DFT results

- P2Se6Zn2 in R-3: hybrid DFT (HSE06) E_f -0.40 eV atom⁻¹
- (010) AgMg3O12P3Pd surface in Imma: the study of adsorption in HSE06+D4 (starting from r²SCAN+rVV10's structures) ΔE_ads(CO) at the HSE06-D4 level -0.44 eV
- (103) As3Br2ClZn6 surface in I212121: r²SCAN+rVV10 surface energy 0.43 J m-2
- Cs2S4Zn3 in Ibam, Ge substituting for Zn: r²SCAN, against HSE06's band edges donor depth below Ec 2.36 eV, defect acceptor level above the valence band edge 3.22 eV, depth of the defect's deepest level from the nearer band edge 1.63 eV
- NaLiTe in Pnma: hybrid DFT (HSE06) calculated energy band gap 3.23 eV
- PoS14Ti6 in R-3: HSE06+D3 magnetic moment per atom 0.00 Bohr magnetons per atom
- In2LiSe4Tl in R-3m: r²SCAN+rVV10 E_f -0.82 eV atom⁻¹
- ZrMnAl in Cmcm, (010) surface: DFT (r2SCAN) electron work function 3.91 eV
- Co3MoTi4 in P4/mmm: DFT (r2SCAN) (remark: the magnetic order is undecided) maximum magnetic moment on an individual atom 1.46 Bohr magnetons, magnetization 0.22 T, magnitude of the spin polarisation P at the Fermi energy 28 %, E(lowest non-FM order) − E(FM) 3 meV per magnetic atom
- (10-1) O12Ta2Y5 surface in C2/m: DFT (r2SCAN) surface energy 1.26 J m-2
- CaN10Si7 in Pc, neutral N vacancy: DFT (r2SCAN) change in total cell magnetization due to one vacancy 1 Bohr magnetons
- CuErGe in P63mc: DFT (r2SCAN) calculated density 9.24 g/cm3, energy above the lowest-energy combination of other phases -61 meV/atom, DOS at the Fermi level 0.12 per eV per atom
- CaZrGe in P4/nmm: DFT-PBEsol calculated density 4.72 g/cm3, energy above the lowest-energy combination of other phases 154 meV/atom, DOS at the Fermi level 1.27 per eV per atom
- Y2Be2SiO7 in P21: DFT (r2SCAN) calculated density 4.39 g/cm3, energy above the lowest-energy combination of other phases 35 meV/atom, cohesive energy per atom 6.78 eV atom⁻¹ [experimental value: Y2Be2SiO7 (P-421m): density = 4280 kg/m³]
- HfPd5Tl2 in I4/mmm, (001) surface, sites: 2: RPA, on RPBE's structures (remark: relaxed again to a c axis 6% longer than its try's) adsorption energy ΔE_ads of H at the random-phase approximation (RPA) level 0.36 eV, CO adsorption energy (RPA) 0.10 eV, ΔE_H* − ΔE_CO* at the RPA level 0.27 eV
- AlNaO2 in P41212: DFT (r2SCAN) compression modulus 86 GPa
- (01-13) Al2Cr4O9 surface in P321: DFT (r2SCAN) (remark: may be polar) surface energy 2.02 J m-2
- Ba3Y2O5Cl2 in I4/mmm: hybrid DFT (HSE06) calculated smallest valence-to-conduction band separation at the same k-point 5.22 eV, calculated E_gap with SO coupling 5.16 eV
- (11-1) Al7GaLa7O24Pb surface in P1: DFT (r2SCAN) surface energy 1.41 J m-2
- ErMgPd in P-62m, H interstitial: DFT (r2SCAN) (remark: 4f moments left out) E_bind (single H interstitial) 0.45 eV, volume occupied by a single inserted H atom 2.5 Å^3, H-induced change in net cell magnetic moment (one atom added) 0.00 Bohr magnetons
- BaO3Ru in P321: DFT (r2SCAN) calculated density 6.50 g/cm3, energy above the lowest-energy combination of other phases 18 meV/atom, cohesive energy per atom 5.40 eV atom⁻¹
- Cu3O12Ru4 in Im-3: r²SCAN+U maximum magnetic moment on an individual atom 1.22 Bohr magnetons, magnetization 0.41 T, magnitude of the spin polarisation P at the Fermi energy 100 %
- B6Ba2Ni9 in R-3c: DFT (r2SCAN) compression modulus 153 GPa
- C5Hf3Nb4 in P-1, neutral C vacancy, C-rich: DFT (r2SCAN) energy of formation 2.34 eV
- (001) CsHf2SeTe3 surface in P21/m: r²SCAN+rVV10 surface energy 0.28 J m-2
- (110) Al5As3S2Se surface in Pmc21: r²SCAN+rVV10 surface energy 0.69 J m-2
- O2TeY2 in I4/mmm: DFT (r2SCAN) magnetic moment per atom 0.00 Bohr magnetons per atom
- Co15Ni2Sn in P4/mmm: DFT (r2SCAN) mean atomic volume 11.3 Å³/atom
- (01-15) H3KO4Ti surface in R-3c: DFT (r2SCAN) surface energy 0.29 J m-2
- AsGeN2Sr6 in Pmn21, neutral N vacancy: DFT (r2SCAN) change in total cell magnetization due to one vacancy -1.27 Bohr magnetons
- Cd3Hf3Mg5O16Sn in P1: r²SCAN+rVV10 calculated energy band gap 3.38 eV
- As49Ir3La4Os12 in R-3: DFT-PBEsol shear elastic modulus 84 GPa, Young's modulus 210 GPa